a-Si$_3$N$_4$ surface at coverages of 4.3 nm⁻² for F and 4.3 nm⁻² for NH, reaction F* + HfCp(NMe2)3 → NMe2* + Hf(C5H5)F(NMe2)2 (HfCp(NMe2)3 = (cyclopentadienyl)tris(dimethylamido)hafnium), slab cell with a surface area of 1.16 nm² | r²SCAN+rVV10 (remark: not checked against measurements; its edge-sharing tetrahedra may be unusually reactive; one patch of a glass that a learned potential made; the product isn't quite the equation's; the slab has a lower form) | reaction energy (from the separated reactants to the separated products) -0.63 eV
Mo(110) with its terrace covered by 3.6 Cl per nm², etch step *MoCl3 + *Cl → MoCl4(g) (the Mo is an adatom, and takes Cl from the terrace), A = 1.12 nm² per surface cell | rev-vdW-DF2//r²SCAN+rVV10 (remark: not checked against measurements) | reaction energy (to the adsorbed product in its lowest form found) -0.12 eV
the reaction Pt(PF3)3* → Pt(PF3)2* + PF3* on Si-terminated PtSi(011) (axes b < a < c) | rev-vdW-DF2 (remark: this method puts whole depositions too far uphill) | reaction energy (each species adsorbed separately) -0.38 eV
bare W(110), reaction HfCp(NMe2)3 → C11H22HfN3* + H* (by C-H scission; HfCp(NMe2)3 = (cyclopentadienyl)tris(dimethylamido)hafnium) at a full inhibitor layer of ethanethiol (bound by EtSH → C2H5S* + ½ H2; 6.1 per nm²), less one molecule per cell,, 1.48 nm² cell | rev-vdW-DF2//r²SCAN+rVV10 (remark: not checked against measurements; a product has no bond to the surface, and might desorb) | reaction energy (from the separated reactants to the adsorbed products) 0.11 eV
CH$_3$CH$_2$OH* → CH$_2$CH$_2$OH* + H* on Rh(111) already carrying 9.9 × 10¹⁴ CO/cm², lateral cell area: 1.01 nm² | r²SCAN+rVV10//rev-vdW-DF2 (remark: not checked against measurements; the slab's lower magnetic state isn't used) | reaction energy (each species adsorbed separately) 0.36 eV
the reaction Al(CH3)2ClI* → Al(CH3)ClI* + CH3* on Al/Sc-terminated Al3Sc(111) | RPBE//rev-vdW-DF2 (remark: this method puts whole depositions too far uphill) | reaction energy (each species adsorbed separately) -0.17 eV
the reaction Al(iPr-amd)(CH3)* → Al(iPr-amd)* + CH3* on Cu(111), iPr-amd: N,N'-diisopropylacetamidinate | RPBE//rev-vdW-DF2 (remark: this method puts whole depositions too far uphill) | reaction energy (each species adsorbed separately) 0.42 eV
the reaction Ru(OH)F4* + H* → RuF4* + H2O* on Ru(0001) | optB88-vdW//rev-vdW-DF2 (remark: this method puts whole depositions too far uphill) | reaction energy (each species adsorbed separately) 0.25 eV
scission of SiH$_2$* into SiH* and H* on Si-terminated MnP-type RhSi(011) (cell axes ordered b < a < c) | optB88-vdW//rev-vdW-DF2 (remark: not checked against measurements) | reaction energy (each species adsorbed separately) 0.04 eV
a-Si$_2$N$_2$O, reaction Si-O + HF → Si-F + H-O of one molecule with one Si-O bond, at one 1.68 Å bond selected for a low product energy, attacked Si coordinated by 3 O and 1 N, leaving O by 2 Si, Si–O–Si angle 89° | PBE0-D3(BJ) on r²SCAN+rVV10 geometries (remark: the same calculation in r2SCAN+rVV10 missed its lab check on reaction energies; a learned potential made the glass; other bonds change too; the molecule splits at another bond first) | reaction energy (from the free gas and the empty glass, negative if favourable) -1.26 eV
reaction Zr(N(CH3)2)(Cp)* → Zr(N(CH3)2)* + (Cp)* on Si-terminated ZrSi2(021) (axes c < a < b) | optB88-vdW//rev-vdW-DF2 (remark: this method puts whole depositions too far uphill) | reaction energy (each species adsorbed separately) 1.09 eV
OSG (SiCOH) with two methyl groups per three Si atoms (modeled as Si$_{27}$C$_{18}$O$_{45}$H$_{54}$), reaction Si-O + HF → Si-F + H-O of one molecule with one Si-O bond, one typical bond, r = 1.63 Å, θ(Si–O–Si) = 148°, nearest neighbors of attacked Si: 3 O and 1 C, of leaving O: 2 Si | r²SCAN+rVV10 (remark: this method missed its lab check on reaction energies; the glass is a bond-switching model) | reaction energy (from the free gas and the empty glass, negative if favourable) -0.41 eV
a-Al$_2$SiO$_5$, reaction Al-O + H2O → Al-OH + H-O of one molecule with one Al-O bond, 3-bond average, typical sites | r²SCAN on r²SCAN+rVV10 geometries (remark: the same calculation in r2SCAN+rVV10 missed its lab check on reaction energies; a learned potential made the glass; the search is unsure in glasses with a metal; at some sites the attacked bond doesn't fully break) | reaction energy (from the free gas and the empty glass, negative if favourable) 0.70 eV
a-SiO$_2$ (4.1 OH/nm²), reaction O-H* + Zr(NMe2)4 → O-Zr(NMe2)3* + HNMe2 (Zr(NMe2)4 = tetrakis(dimethylamido)zirconium) at a full inhibitor layer of bis(dimethylamino)dimethylsilane (bound by SiMe2(NMe2)2 + H* → SiC4H12N* + C2H7N; 2.1 per nm²), less one molecule per cell,, slab cell with a surface area of 1.45 nm² | ωB97M-V//r²SCAN+rVV10 (remark: not checked against measurements; one patch of a glass that a learned potential made; the reference layer relaxed to a lower form; the slab has a lower form) | reaction energy (from the separated reactants to the adsorbed products) -2.37 eV | reaction energy (from the separated reactants to the separated products) -1.55 eV
model native oxide of W: a-WO$_3$, 4.1 OH nm⁻², reaction MoCl5 → MoCl4* + Cl*, slab cell with a surface area of 1.46 nm² | r²SCAN+rVV10 (remark: not checked against measurements; one patch of a glass that a learned potential made) | reaction energy (from the separated reactants to the adsorbed products) -1.09 eV
formation of Al(CH$_3$CH(CH$_2$)CH$_3$)Cl* and CH$_3$CH(CH$_2$)CH$_3$* from Al(CH$_3$CH(CH$_2$)CH$_3$)2Cl* on the Al$_3$Ti(110) slab terminated by Al atoms | optB88-vdW//rev-vdW-DF2 (remark: this method puts whole depositions too far uphill) | reaction energy (each species adsorbed separately) -0.17 eV